Q: What does PBEsol give for HfPdCu [I4mm]?
A: The Debye temperature (elastic) is 299.2 K.

Task: estimate the r2SCAN result for Sc3Ga2N5 [I-4m2].
Answer: Debye temperature (elastic) 526.5 K

Q: What does HSE06 give for LuSbO3 [R3m]?
A: The Debye temperature (elastic) is 268.9 K.

Q: What does HSE06 give for alpha-ditantalum carbide [P-3m1]?
A: The Debye temperature (elastic) is 436.6 K.

Q: What does PBEsol give for Co2NiCuAl4 [Pmm2]?
A: The Debye temperature (elastic) is 563.0 K.

Q: What does EAM (force field) give for MgZrPd2 [P6_3/mmc] (remark: doubtful: it relaxed to a cell whose proportions differ from the given one's by over 8%)?
A: The Debye temperature (elastic) is 236.8 K.

Q: What does PBEsol give for RaAgSH [P4/nmm]?
A: The Debye temperature (elastic) is 216.3 K.

Task: estimate the PBEsol result for HfTa3SiC2 [Cmcm].
Answer: Debye temperature (elastic) 407.3 K

Task: estimate the PBEsol result for PtNiCu3Al5 [P4mm] (remark: doubtful).
Answer: Debye temperature (elastic) 375.6 K

Task: estimate the r2SCAN result for Pb2HgSSe2 [Cmc2_1].
Answer: Debye temperature (elastic) 142.7 K

Task: estimate the LDA result for Ca3SeTe2 [P-3m1].
Answer: Debye temperature (elastic) 289.6 K

Q: What does HSE06 give for TaRh5 [Cmmm]?
A: The Debye temperature (elastic) is 467.7 K.

Q: What does PET-MAD-S 1.6 (machine-learned potential) give for Y2TeS [R3m]?
A: The Debye temperature (elastic) is 318.4 K.

Task: estimate the PBEsol result for FrAgCu2S2 [C2/m].
Answer: Debye temperature (elastic) 142.4 K

Q: What does r2SCAN give for platinum monosilicide [C2/m]?
A: The Debye temperature (elastic) is 238.4 K.

Q: What does r2SCAN give for Rb2Sn3Te5 [C2/m]?
A: The Debye temperature (elastic) is 126.9 K.

Q: What does r2SCAN give for CuAlSiO4 [I-4]?
A: The Debye temperature (elastic) is 460.4 K.

Task: estimate the MACE-MPA-0+D3(BJ) (machine-learned potential) result for Al5N3As2 [C2].
Answer: Debye temperature (elastic) 516.3 K

Q: What does LDA give for CaCu2Al [R-3m]?
A: The Debye temperature (elastic) is 358.6 K.

Task: estimate the PBEsol result for CsCrP2S7 [C2].
Answer: Debye temperature (elastic) 178.9 K

Task: estimate the PBEsol result for LaPd [Pnma].
Answer: Debye temperature (elastic) 178.4 K

Task: estimate the MACE-MPA-0+D3(BJ) (machine-learned potential) result for perovskite magnesium metagermanate.
Answer: Debye temperature (elastic) 753.8 K

Q: What does r2SCAN give for Y2Sn3Si2 [C2/m]?
A: The Debye temperature (elastic) is 224.3 K.

Task: estimate the r2SCAN result for RbMgP [P4/nmm].
Answer: Debye temperature (elastic) 287.3 K